{"compound": "ScPt2Zn2", "space_group": "P4/mmm", "system": "fixed LaPt2Zn2 cell", "method": "PBEsol", "mean distance to the nearest neighbour [Å]": 2.688, "mean distance from the Sc site to its 16 nearest neighbours [Å]": 3.338}
{"compound": "aluminium(I) oxide", "space_group": "I41/amd", "system": "fixed Sc2O cell", "method": "r²SCAN", "mean distance to the nearest neighbour [Å]": 2.227, "mean distance from the Al site to its 3 nearest neighbours [Å]": 2.398}
{"compound": "AgSi2Sb2As", "space_group": "Cc", "system": "fixed AgSi2Bi2As cell", "method": "r²SCAN", "mean distance to the nearest neighbour [Å]": 2.554, "mean distance from the Sb site to its 4 nearest neighbours [Å]": 2.683}
{"compound": "NbMoF6", "space_group": "Fm-3m", "method": "PBEsol", "remark": "doubtful", "mean distance to the nearest neighbour [Å]": 2.028, "mean distance from the Nb site to its 6 nearest neighbours [Å]": 2.026}
{"compound": "Ag2CdSiS2Se2", "space_group": "C2", "system": "(001)-plane biaxial strain: +1.6%, cell clamped out of plane", "method": "HSE06", "mean distance to the nearest neighbour [Å]": 2.353, "shortest distance from Cd to its first shell of neighbours [Å]": 2.615, "longest distance from Cd to its first shell of neighbours [Å]": 2.700}
{"compound": "LaSn", "space_group": "Cmcm", "system": "+1.5% [100]/[010] shear strain", "method": "r²SCAN", "mean distance to the nearest neighbour [Å]": 3.186, "shortest distance from La to its first shell of neighbours [Å]": 3.331, "longest distance from La to its first shell of neighbours [Å]": 3.623}
{"compound": "Mg2PdO3", "space_group": "Immm", "system": "+4.5% [100]/[010] shear strain", "method": "r²SCAN", "mean distance to the nearest neighbour [Å]": 2.088, "shortest distance from O to its first shell of neighbours [Å]": 2.057, "longest distance from O to its first shell of neighbours [Å]": 2.281}
{"compound": "elemental nitrogen", "space_group": "R-3c", "system": "+1.2% [1-100]/[11-20] shear strain", "method": "rev-vdW-DF2", "mean distance to the nearest neighbour [Å]": 1.111, "shortest distance from N to its first shell of neighbours [Å]": 1.110, "longest distance from N to its first shell of neighbours [Å]": 1.111}